compound; space group; case; method; remark; result
TiO₂(001) (anatase, hydroxylated, terminal OH at 4.7 nm⁻²); -; "surface O atom (bonded to 2 Ti, and to O of the adsorbate; 2.0 Å below the adsorbate-free surface's top heavy atom) beside adsorbed atomic O, adsorbed at a surface density of 0.78 × 10¹⁴ per cm²"; r2SCAN on r2SCAN+rVV10 geometries; "the real surface's full reconstruction is left out; a bond of the surface opens; less sure, as electrons probably drifted into a level that the hole pulls down"; O Bader charge (core-hole state, incl. hole charge) -0.35 e
CH₃CH(CH₃)OH* → CH₃CH(CH₃)O* + H* on Mo(110) already carrying 1.7 × 10¹⁴ C₆H₆/cm²; -; 1.75 nm² surface supercell; r2SCAN+rVV10//rev-vdW-DF2; "the same calculation in rev-vdW-DF2 missed its lab check on clean surfaces' barriers; the clean surface's cell may differ in width"; transition-state energy relative to that on the clean surface, both referenced to the gas phase 0.10 eV
amorphous In₂O₃; -; "O atom (bonded to 4 In; 3.50 Å from the defect) at interstitial H (charge +1; as a hydroxyl; nearest metals In at 2.7 Å, In at 2.7 Å, In at 2.7 Å, In at 3.2 Å and In at 3.8 Å)"; HSE06 on r2SCAN geometries; "such values missed their lab check; a learned potential made the glass; the structure isn't a minimum in HSE06"; ¹⁷O quadrupolar coupling constant C_Q 2.46 MHz
decomposition of surface-bound SiBrCl₂ to surface-bound SiBrCl and Cl on Si-terminated ZrSi₂(021) (c < a < b); -; -; harmonic transition-state theory on r2SCAN+rVV10//rev-vdW-DF2; "the same calculation in rev-vdW-DF2 missed its lab check on barriers; the barrier may be too low, as DFT didn't follow the whole path"; "log10 of the forward rate constant in s⁻¹ at 200 °C 8.1; log10 of the forward rate constant in s⁻¹ at 300 °C 8.8; log10 of the forward rate constant in s⁻¹ at 400 °C 9.4; log10 k_b (s⁻¹ per site, unit coverages) at 300 °C 2.3"
C (carbon); Fd-3m; boron substitutional paired with a tin substitutional, charge 0, spin 1/2, about C3v symmetry, nucleus: C with 3 C at 1.50 to 1.51 Å and 1 Sn at 1.89 Å, 3.16 Å from the atom with the most spin, mean of 3 alike; PBEsol on HSE06 geometries; -; "isotropic ¹³C hyperfine coupling constant 3.55 MHz; ¹³C anisotropic hyperfine parameter b (A∥ = a + 2b) 3.94 MHz; ∫(ρ↑ − ρ↓) dV over the atom's Voronoi cell 0.030 electrons"
OH-terminated α-cristobalite SiO₂(101) with 4.9 OH nm⁻² as single silanols; -; "reaction O-Sn(NMe2)3* + H2 → O-SnH(NMe2)2* + HNMe2 (co-reactant's ligand exchange; following O-H* + Sn(NMe2)4 → O-Sn(NMe2)3* + HNMe2; the grafted Sn is bonded to one O of the surface), 1.63 nm² surface cell"; HSE06-D3(BJ)//r2SCAN+rVV10 with a ωB97M-V cluster correction; r2SCAN+rVV10 missed its lab check on barriers; "activation energy from the adsorbed state 0.99 eV; E_TS relative to the separated reactants 0.88 eV; reverse barrier height measured from the adsorbed product state 1.46 eV; overall ΔE‡ including the desorption step (greatest rise from any state to any that follows it) 0.99 eV"
zinc-blende Si₀.₅Ge₀.₅; F-43m; manganese in an interstitial position, an ordered alloy, charge 0, spin 3/2, about C3v symmetry, nucleus: Si with 4 Ge at 2.39 to 2.48 Å and 1 Mn at 2.45 Å, 2.45 Å from the atom with the most spin, mean of 3 alike; HSE06; "the ground state is unsure; the isotropic part lacks core polarization"; "isotropic ²⁹Si hyperfine parameter A_iso 29.5 MHz; ²⁹Si dipolar hyperfine coupling T (A∥ = a_iso + 2T) 2.00 MHz"
HfO₂(-111) (monoclinic, hydroxylated, terminal OH 2.3/nm², bridging OH 2.3/nm²); -; "band of the antisymmetric Hf-O stretch of O bonded to C and two Hf (mixed with the symmetric Hf-O stretch of OH bonded to two Hf; one mode per cell) at the reacting site after the step O-H* + Hf(OMe)4 → O-Hf(OMe)3* + MeOH, 1.3 nm² supercell"; r2SCAN+rVV10; "such values missed their lab check in r2SCAN+rVV10; the product may have lower forms; less sure, as it couples to atoms that were held"; "harmonic frequency 483 1/cm; harmonic frequency with H replaced by D 467 1/cm"
atomic O adsorbed on Ir(111) precovered with 1.2 (Cp) per nm²; -; 1.61 nm² cell; r2SCAN+rVV10//rev-vdW-DF2; the same calculation in rev-vdW-DF2 missed its lab check on clean surfaces; formation energy with H₂O(g) and H₂(g) as reference states 0.46 eV
zinc blende AlN co-doped with 4.17% B and 4.17% Gd on the cation sites; -; cell and ions relaxed to zero stress, single Al₄₄B₂Gd₂N₄₈ SQS cell; LDA; not checked against measurements; ΔE vs. wurtzite (B4) 50.9 meV per formula unit
zinc blende ZnO co-doped with 16.7% Li and 16.7% In on the cation sites; -; cell and ions relaxed to zero stress, single Zn₃₂Li₈In₈O₄₈ SQS cell; r2SCAN+rVV10; the same calculation in HSE06 missed its lab check; calculated band gap E_g (counting any defect levels) 0.96 eV
SiO₂ on Si₀.₇₅Ge₀.₂₅(001) pseudomorphic to Si; -; "Si atom (bonded to 4 Si at 2.35 to 2.37 Å; 2.4 Å from the defect's centre; 2.0 Å into the Si0.75Ge0.25 from the interface) at a Si vacancy (charge -1; spin moment 1 μB; 3.4 Å into the Si0.75Ge0.25 from the interface) in a stack"; HSE06 ΔSCF; "atoms' shifts narrowly missed their lab check; one small model of the interface; the alloy is an ordered stand-in; the mean of any spin-split line; atoms move off their sites; a bond of the stack has broken; the defect has rebonded away from its first site; the frozen core made Si's shifts 12% too large in test molecules"; Si 2p core-level shift (CLS) from the mean binding energy inside the Si₀.₇₅Ge₀.₂₅ in the absence of the defect -0.66 eV
amorphous TiB₂ with one added Y atom; -; relaxed from the largest voids, site-averaged; PBEsol on r2SCAN geometries; "the same calculation in r2SCAN missed its lab check; a learned potential made the glass; the glass settled further at some sites; single hops understate the barrier to diffusion"; "minimum single-hop barrier 4.28 eV; dissolution energy at the saddle point of the lowest-barrier hop, relative to bulk Y 2.55 eV"
Ga-Zn-O in the amorphous phase (Ga:Zn at. ratio 2:1); -; "O atom (of a hydroxyl; neighbours Zn at 1.85 Å (which has 4 O), Zn at 1.95 Å (3 O); H at 0.988 Å; 0.99 Å from the defect) at interstitial H (charge -1; as a hydroxyl; nearest metals Zn at 2.3 Å, Ga at 2.4 Å, Ga at 2.5 Å, Zn at 2.6 Å and Ga at 3.3 Å)"; LAK ΔSCF on r2SCAN geometries; "a learned potential made the glass; it may ionize in a larger cell; metals trap two of the electrons; without the cell's charged background, about 0.2 eV higher per unit of positive charge"; O 1s XPS binding energy shift vs. the mean over O atoms in the defect-free film -0.02 eV
monoclinic ZrO2; P21/c; C on O's site next to Hf on Zr's site, charge -1, spin 1/2, on the O site with 4 Zr at a mean 2.21 Å, about C1 symmetry, nucleus: O with 4 Zr at 2.13 to 2.32 Å, 2.7 Å from the atom with the most spin; DD-PBE0 on HSE06 geometries; this charge is never the stable one; "isotropic ¹⁷O hyperfine constant A_iso -16.6 MHz; uniaxial hyperfine constant b of the oxygen-17 nucleus (A∥ = a + 2b) -5.34 MHz; ¹⁷O nuclear quadrupole coupling e²Qq/h -0.81 MHz; ∫(ρ↑ − ρ↓) dV over the atom's Voronoi cell 0.036 electrons"
Ge-doped cubic SrTiO₃ (Pm-3m) with 6.25% of the Ti sites substituted (1.0×10²¹ cm⁻³); -; periodic neutral impurities, r2SCAN lattice of the undoped host, spin-orbit coupling neglected; LAK on r2SCAN geometries; not checked against measurements; "calculated E_C − E_V of the undoped host 2.494 eV; calculated lowest unoccupied minus highest occupied band energy in the doped supercell over the k-point set 2.520 eV"